Simulation summary

1. ditantalum nitride [P-31m], substitutional lanthanum on the tantalum site: RPBE on r2SCAN geometries (remark: not checked against measurements) solution energy of La relative to bulk La and bulk Ta 2.85 eV
2. TaN [P-6m2], interstitial Mg: r²SCAN (remark: not checked against measurements) solution energy of Mg relative to bulk Mg 10.13 eV
3. titanium silicon carbide [P63/mmc], substitutional bismuth on the titanium site, the lowest of the inequivalent sites: RPBE on r2SCAN geometries (remark: not checked against measurements) solution energy of Bi relative to bulk Bi and bulk Ti 5.94 eV
4. Nb4N3 [I4/mmm], La on Nb's site, the lowest of the inequivalent sites: PBEsol on r2SCAN geometries (remark: not checked against measurements) solution energy of La relative to bulk La and bulk Nb 1.87 eV
5. interstitial Ga in amorphous HfO2, charge +3, Fermi level at mid-gap, mean over cells' lowest sites: PBEsol on r2SCAN geometries (remark: not checked against measurements; a learned potential made the glass) solution energy referenced to bulk Ga -0.38 eV, dissolution energy with respect to a free Ga atom -3.45 eV
6. iridium oxide [P42/mnm], substitutional cobalt on the oxygen site: r²SCAN (remark: not checked against measurements) E_sol(Co) vs. bulk Co and O2 4.55 eV
7. zirconium diboride [P6/mmm], interstitial carbon atom, most stable site, C next to 2 B, C taken from diamond: r2SCAN+rVV10 on rescaled r2SCAN geometries (remark: not checked against measurements) heat of solution without zero-point correction 4.55 eV
8. amorphous BN (sp²-bonded) containing one interstitial Sb atom, charge +1, Fermi level at mid-gap, mean over cells' lowest sites: r²SCAN (remark: not checked against measurements; the glass is a bond-switching model; the guest binds to a flaw of the glass in some cells; the glass settled further in some cells) solution energy referenced to bulk Sb 1.85 eV, dissolution energy with respect to a free Sb atom -0.69 eV
9. titanium monosilicide [Pnma], substitutional gold on the silicon site: PBEsol on r2SCAN geometries (remark: not checked against measurements) solution energy of Au relative to bulk Au and bulk Si 1.62 eV
10. rhodium aluminide [Pm-3m], interstitial bromine atom, most stable site, Br next to 2 Al and 4 Rh, Br taken from Br2 gas: r2SCAN+rVV10 on rescaled r2SCAN geometries (remark: not checked against measurements; the small cell strains the interstitial, raising its energy) heat of solution without zero-point correction 9.44 eV, solution energy E_sol with r²SCAN ZPE 9.47 eV
11. MgSiO3 glass, one Ar atom, at one cell's lowest site, centred 2.69 Å from the nearest atom of the undisturbed glass, closest contact Ar to O 2.82 Å: PBE0-D3(BJ) on r2SCAN+rVV10 geometries (remark: not checked against measurements; a learned potential made the glass) solution energy (relative to the free gas, negative if bound) -0.01 eV
12. Ru2Al3 [I4/mmm], Ar trapped at a vacancy of Ru, Ar next to 9 Al and 5 Ru, including the vacancy's formation, Ar taken from Ar gas, removed Ru referred to the pure element: RPBE on rescaled r2SCAN geometries (remark: not checked against measurements) heat of solution without zero-point correction 8.48 eV, solution energy E_sol with r²SCAN ZPE 8.51 eV
13. an extra Ni atom in organosilicate glass (SiCOH) with CH2 as a quarter of its bridges, charge +2, Fermi level at mid-gap, mean over cells' lowest sites: HSE06 on r2SCAN geometries (remark: not checked against measurements; the glass is a bond-switching model) dissolution energy with respect to a free Ni atom 0.73 eV
14. hafnium diboride [P6/mmm], interstitial oxygen atom, most stable site, O next to 1 B, O taken from H2O with release of H2: r²SCAN (remark: not checked against measurements) heat of solution without zero-point correction 4.34 eV, ZPE-corrected solution energy 4.17 eV
15. ditungsten carbide [P-31m], substitutional lanthanum on the tungsten site: optB86b-vdW on r2SCAN geometries (remark: not checked against measurements) solution energy of La relative to bulk La and bulk W 2.98 eV
16. iridium monosilicide [Pnma], substitutional copper on the silicon site: optB86b-vdW on r2SCAN geometries (remark: not checked against measurements) solution energy of Cu relative to bulk Cu and bulk Si 2.52 eV
17. an extra Ca atom in amorphous Zr2Al2O7, charge +2, Fermi level at mid-gap, mean over cells' lowest sites: PBEsol on r2SCAN geometries (remark: not checked against measurements; a learned potential made the glass) solution energy referenced to bulk Ca -3.98 eV, dissolution energy with respect to a free Ca atom -6.08 eV
18. intermetallic IrAl [Pm-3m], substitutional hafnium on the aluminum site: PBEsol on r2SCAN geometries (remark: not checked against measurements) solution energy of Hf relative to bulk Hf and bulk Al 0.64 eV
19. zirconium nitride [Fm-3m], interstitial argon atom, most stable site, Ar takes a site of N and pushes that atom out, Ar next to 4 N and 6 Zr, host N displaced off the lattice sites, Ar taken from Ar gas: RPBE on rescaled r2SCAN geometries (remark: not checked against measurements; the small cell strains the interstitial, raising its energy) heat of solution without zero-point correction 12.62 eV, solution energy E_sol with r²SCAN ZPE 12.68 eV
20. molybdenum mononitride [Pnma], substitutional calcium on the molybdenum site: optB86b-vdW on r2SCAN geometries (remark: not checked against measurements; the perfect host can distort, which makes this less sure) solution energy of Ca relative to bulk Ca and bulk Mo -0.24 eV
21. gold [Fm-3m], N–vacancy complex, N next to 3 Au, including the vacancy's formation, N taken from N2 gas: r²SCAN (remark: not checked against measurements) heat of solution without zero-point correction 4.18 eV, ZPE-corrected solution energy 4.17 eV
22. intermetallic ScAl [Pm-3m], substitutional silver on the aluminum site: RPBE on r2SCAN geometries (remark: not checked against measurements) solution energy of Ag relative to bulk Ag and bulk Al 0.32 eV
23. niobium carbide [Fm-3m], interstitial beryllium atom: r²SCAN (remark: not checked against measurements) solution energy of Be relative to bulk Be 2.87 eV
24. one W atom dissolved in the fluorosilicate dielectric (SiOF) with 7% F, charge 0, mean over cells' lowest sites: PBEsol on r2SCAN geometries (remark: not checked against measurements; the glass is a bond-switching model; this method may prefer other sites) solution energy referenced to bulk W 6.39 eV, dissolution energy with respect to a free W atom -2.75 eV
25. interstitial W in amorphous Al3O3N, charge +1, Fermi level at mid-gap, mean over cells' lowest sites: HSE06 on r2SCAN geometries (remark: not checked against measurements; a learned potential made the glass) dissolution energy with respect to a free W atom -3.02 eV
26. zirconium disilicide [Cmcm], substitutional rhenium on the silicon site, the lowest of the inequivalent sites: r²SCAN (remark: not checked against measurements) solution energy of Re relative to bulk Re and bulk Si 2.15 eV
27. interstitial Nb in amorphous Ru46W28N26, relaxed from the largest voids, mean over sites: r²SCAN (remark: not checked against measurements; a learned potential made the glass; the glass settled further at some sites; an estimate, as the glass settled further at some sites) solution energy referenced to bulk Nb -0.83 eV
28. scandium trialuminide [Pm-3m], substitutional beryllium on the scandium site: optB86b-vdW on r2SCAN geometries (remark: not checked against measurements) solution energy of Be relative to bulk Be and bulk Sc 3.47 eV
29. interstitial Y in a-SiCN:H with 21 at.% H, charge +3, Fermi level at mid-gap, mean over cells' lowest sites: DD-PBE0 on r2SCAN geometries (remark: not checked against measurements; the glass is a bond-switching model; the guest binds to a flaw of the glass in some cells; the glass settled further in some cells) dissolution energy with respect to a free Y atom -4.55 eV
30. niobium disilicide [P6222], V_Si–P complex, P next to 5 Nb and 7 Si, including the vacancy's formation, P taken from P2 gas, removed Si referred to the pure element: RPBE on rescaled r2SCAN geometries (remark: not checked against measurements) heat of solution without zero-point correction -0.70 eV, solution energy E_sol with r²SCAN ZPE -0.67 eV
31. platinum dialuminide [Fm-3m], substitutional zirconium on the aluminum site, rich limits set by the pure elements or spontaneous vacancies, ignoring other compounds: r²SCAN (remark: not checked against measurements) dissolution energy of Zr from bulk Zr (Pt-rich) -0.98 eV, dissolution energy of Zr from bulk Zr (Al-rich) 0.47 eV
32. extra Rh atom in amorphous SiO2 with one OH group per six Si, charge +1, Fermi level at mid-gap, mean over cells' lowest sites: r²SCAN (remark: not checked against measurements; the glass is a bond-switching model) solution energy referenced to bulk Rh 3.17 eV, dissolution energy with respect to a free Rh atom -2.24 eV